Simulation summary

Task: estimate the DFT-PBEsol result for wurtzite CdSe (P63mc) (+3% uniaxial strain along [0001], other dimensions held) (remark: without LO-TO splitting).
Answer: highest Γ-point phonon frequency 173 1/cm

Task: estimate the MACE-MPA-0 (machine-learned potential) result for intermetallic CoCu (P6₃/mmc, No. 194).
Answer: lowest zone-center optical phonon frequency (negative if imaginary) 83.72 1/cm

Task: estimate the DFT-PBE result for SbWAs3 (R-3c).
Answer: DOS within ~0.2 eV of E_F 0.485 states/eV per atom

Q: What does MACE-MPA-0 (machine-learned potential) give for YAgO₃ (yttrium silver oxide) (P6₃cm, No. 185)?
A: The volume per atom is 14.2 Å³ per atom.

Task: estimate the revTPSS result for CsCl-type IrAl.
Answer: Fermi-surface average of v_F 4.784 10⁵ m/s

Q: What does DFT-PBEsol give for stishovite (SiO2) (P42/mnm) (+1.2% shear strain between [001] and [100])?
A: The ε_∞ (isotropic average) is 3.511.
Experimentally, unstrained SiO2 (amorphous) has an electronic permittivity of 2.13.

Q: What does PET-OMAD-S (machine-learned potential) give for Hf₄AlC₃ (hafnium aluminum carbide) (P6₃/mmc, No. 194)?
A: The Voigt–Reuss–Hill shear modulus is 111.2 GPa, the VRH Young's modulus is 270.9 GPa, the C11 is 320.9 GPa, the C12 is 91.08 GPa, the C13 is 88.09 GPa and the C33 is 266.5 GPa.

Task: estimate the DFT-PBEsol result for SnZnSeTe (P3m1, No. 156) (remark: without LO-TO splitting).
Answer: highest Γ-point phonon frequency 191 1/cm

Q: What does PBE0@PBE give for ordered RuGe₀.₇₅Si₀.₂₅ (R3, No. 146) (under biaxial strain of -1.5% in the (0001) plane, other dimensions fixed) (remark: doubtful: the step to a band edge, which was taken from another method's bands, may not hold here)?
A: The calculated band gap is 0.76 eV.

Q: What does DFT-PBE give for ScAlN2 (R-3m) (-1% biaxial strain in the (10-10) plane)?
A: The calculated direct gap E_g,dir is 2.535 eV.

Q: What does DFT-PBE give for ordered Sc₀.₂₅In₀.₂₅Al₀.₅N (P3m1, No. 156)?
A: The Debye temperature from elastic wave velocities is 571.3 K.

Task: estimate the DFT-PBE result for TiMoH (titanium molybdenum hydride) (Cm, No. 8) (under biaxial strain of -2.4% in the (100) plane, other dimensions fixed).
Answer: mean nearest-neighbour distance 1.829 angstrom, shortest Ti nearest-neighbour distance 1.856 angstrom and maximum distance from Ti to its first-shell neighbors 1.856 angstrom